Compound & Space group & Method & Remark & Result \\
\hline
FeCo2In4 & I4/mmm & HISS & - & magnetic moment 0.93 μB/atom \\
A15 Nb₃Ir & - & PBEsol & - & density of states within about 0.2 eV of the Fermi level 0.685 states/eV per atom; shear modulus (Hill average) 109.2 GPa; Young's modulus (Hill average) 284.6 GPa; elastic constant C11 456.1 GPa; elastic constant C12 133.3 GPa; elastic constant C44 83.65 GPa \\
CaZr2Ru2 & I4/mmm & HISS & without LO-TO splitting & highest zone-center phonon 244 cm-1 \\
trigonal Al₂AsSb & P3m1 & MACE-MPA-0 (machine-learned potential) & without LO-TO splitting & highest zone-center phonon 328 cm-1 \\